Calculated properties

formula  system  theory  remark  EIS relative to neutral DB + H₂(g) [eV]  transition-state energy relative to the isolated neutral dangling bond and gas-phase H₂ [eV]  energy of the final state with respect to the neutral dangling bond plus free H₂ [eV]
Ge dangling bond with three Ge back-bonds in the near-interface region of Ge(110) covered by GeO₂  0.8 Å into the Ge from interface 2, total charge 0, reaction: Ge• + H2 → Ge-H + H  r²SCAN+rVV10  one path at one site in one model; the released atom ends up bonded, not free; not checked against measurements  0.21  1.47  0.61
C dangling bond (backed by three Si, a C adatom over a second-layer C) near the interface of SiO2 on the polar faces of 4H-SiC (model 2)  0.5 Å into the amorphous SiO2 from interface 1, the Si face, (0001), of 4H-SiC against SiO2, total charge 0, reaction: C• + H2 → C-H + H  HSE06 hybrid DFT  one path at one site in one model; the released atom ends up bonded, not free; this method missed its lab check  0.50  0.71  -2.23